{"formula": "Ge13SiC2", "sg": "P1", "case": "Pb substituting for Ge (site 2 of 13), 1 in 26", "xc": "r²SCAN", "energy of substitution [eV]": 0.28}
{"formula": "ZrVCu2Ge4", "sg": "P4mm", "case": "In substitutional on Ge (next to 4 Cu and 4 V), 1 in every 16 substituted", "xc": "vdW-DF3-opt1", "remark": "doubtful: it includes the strain energy of another functional's geometry", "energy of substitution [eV]": 0.65}
{"formula": "Mg6LaIn2", "sg": "P4/mmm", "case": "Ga substitutional on In, 1 in every 8 substituted", "xc": "r²SCAN", "energy of substitution [eV]": -0.14}
{"formula": "Pb7S2Te5", "sg": "P-1", "case": "Na substitutional on Pb (next to 6 Te), 1 in every 14 substituted", "xc": "PET-OMAD-S (machine-learned potential)", "energy of substitution [eV]": -0.69}
{"formula": "Y6NiI10", "sg": "P-1", "case": "Ti substitutional on Y (site 1 of 3), 1 in every 12 substituted", "xc": "AM05", "remark": "doubtful: it includes the strain energy of another functional's geometry", "energy of substitution [eV]": 1.96}
{"formula": "PdNiAu2Sn4", "sg": "P2/m", "case": "Al substitutional on Sn (6-fold site), 1 in every 16 substituted", "xc": "MACE-MPA-0 (machine-learned potential)", "energy of substitution [eV]": -0.18}
{"formula": "Co2HfSi2", "sg": "I4/mmm", "case": "Sb substitutional on Co, 1 in every 10 substituted", "xc": "rev-vdW-DF2", "remark": "doubtful: it includes the strain energy of another functional's geometry", "energy of substitution [eV]": 4.54}
{"formula": "Zn3In2Ge3N8", "sg": "Pm", "case": "C substituting for N (site 2 of 8), 1 in 16", "xc": "PBEsol", "energy of substitution [eV]": 2.15}
{"formula": "In5Ga3Te4Se4", "sg": "P3m1", "case": "I substituting for Se (site 2 of 4), 1 in 12", "xc": "SG4", "remark": "doubtful: it includes the strain energy of another functional's geometry", "energy of substitution [eV]": 0.74}
{"formula": "BeGePAs", "sg": "I212121", "case": "Si substituting for P, 1 in 16", "xc": "r²SCAN+D3(BJ)-ATM", "remark": "doubtful", "energy of substitution [eV]": 1.78}
{"formula": "La2RhSi3", "sg": "P6/mmm", "case": "Ga substitutional on Si, 1 in every 12 substituted", "xc": "HSE06", "energy of substitution [eV]": 0.51}
{"formula": "TbIrSi3", "sg": "I4mm", "case": "Ga substitutional on Si (5-fold site), 1 in every 15 substituted", "xc": "PBEsol", "energy of substitution [eV]": 0.40}
{"formula": "Zn2SiO4", "sg": "I-42d", "case": "Ag substituting for Si, 1 in 8", "xc": "HSE06", "energy of substitution [eV]": 13.22}
{"formula": "C15 NbCr2", "sg": "Fd-3m", "case": "Ge substitutional on Cr, 1 in every 16 substituted", "xc": "r²SCAN", "energy of substitution [eV]": -1.46}
{"formula": "BaPdGa6", "sg": "P4/mmm", "case": "Cu substitutional on Pd, 1 in every 4 substituted", "xc": "rev-vdW-DF2", "remark": "doubtful: it includes the strain energy of another functional's geometry", "energy of substitution [eV]": 1.04}
{"formula": "MnAg3Se4", "sg": "I-42m", "case": "Mo substitutional on Mn, 1 in every 4 substituted", "xc": "r²SCAN+rVV10", "remark": "doubtful: it includes the strain energy of another functional's geometry", "energy of substitution [eV]": -0.18}
{"formula": "Na2AgP", "sg": "Cmcm", "case": "Hg substitutional on Na, 1 in every 16 substituted", "xc": "r²SCAN", "energy of substitution [eV]": 1.53}
{"formula": "Au2AgIn2Sn", "sg": "P-4m2", "case": "Bi substitutional on Sn, 1 in every 4 substituted", "xc": "r²SCAN+D3(BJ)-ATM", "energy of substitution [eV]": 0.29}
{"formula": "N5S5Cl", "sg": "C2/c", "case": "I substitutional on Cl, 1 in every 4 substituted", "xc": "r²SCAN+D3(BJ)", "energy of substitution [eV]": 0.64}
{"formula": "WPt3", "sg": "P6_3/mmc", "case": "Mo substitutional on W, 1 in every 6 substituted", "xc": "HSE06", "remark": "doubtful: it includes the strain energy of another functional's geometry", "energy of substitution [eV]": -0.04}
{"formula": "Y2HfO5", "sg": "C2/c", "case": "Ta substitutional on Hf, 1 in every 4 substituted", "xc": "r²SCAN+D3(BJ)", "energy of substitution [eV]": 3.21}
{"formula": "Hg3Se2Te", "sg": "Cc", "case": "Sb substitutional on Te, 1 in every 6 substituted", "xc": "r²SCAN+D4", "remark": "doubtful: it includes the strain energy of another functional's geometry", "energy of substitution [eV]": 1.07}
{"formula": "Pb7Se5Te2", "sg": "C2/m", "case": "Ga substitutional on Pb (site 1 of 4), 1 in every 21 substituted", "xc": "PET-MAD-S 1.6 (machine-learned potential)", "energy of substitution [eV]": 0.77}
{"formula": "chalcopyrite CuGaTe2", "case": "Au substitutional on Ga, 1 in every 8 substituted", "xc": "r²SCAN+SOC", "remark": "doubtful: it includes the strain energy of another functional's geometry", "energy of substitution [eV]": 1.10}
{"formula": "rock-salt ZrN", "sg": "Fm-3m", "case": "Ta substituting for Zr, 1 in 27", "xc": "MS-PBEl", "remark": "doubtful: it includes the strain energy of another functional's geometry", "energy of substitution [eV]": 2.06}
{"formula": "BaMgCu2", "sg": "R-3m", "case": "Pb substituting for Mg, 1 in 8", "xc": "r²SCAN", "energy of substitution [eV]": -0.41}
{"formula": "Pb4SnSe2Te3", "sg": "Fmm2", "case": "Sb substitutional on Pb (site 3 of 4), 1 in every 12 substituted", "xc": "r²SCAN+rVV10+SOC", "remark": "doubtful: it includes the strain energy of another functional's geometry", "energy of substitution [eV]": 1.39}
{"formula": "B20 NiSi", "sg": "P213", "case": "Mg substituting for Ni, 1 in 16", "xc": "HSE06", "remark": "doubtful: it includes the strain energy of another functional's geometry", "energy of substitution [eV]": 2.86}
{"formula": "Fe2Al3Si", "sg": "Fd-3m", "case": "Ni substitutional on Si, 1 in every 4 substituted", "xc": "HSE06", "energy of substitution [eV]": 1.73}
{"formula": "NaMnSi2O6", "sg": "C2/c", "case": "Sn substituting for Mn, 1 in 4", "xc": "PBEsol", "remark": "doubtful: the cell isn't fully relaxed", "energy of substitution [eV]": 0.23}
{"formula": "alpha-cristobalite-type BeF2", "case": "Cl substitutional on F, 1 in every 16 substituted", "xc": "LDA", "remark": "doubtful: it includes the strain energy of another functional's geometry", "energy of substitution [eV]": 3.00}
{"formula": "Sn2Te3", "sg": "R-3m", "case": "Br substituting for Te (3-fold site), 1 in 21", "xc": "PET-OMAD-S (machine-learned potential)", "remark": "doubtful: it includes the strain energy of another functional's geometry", "energy of substitution [eV]": -0.80}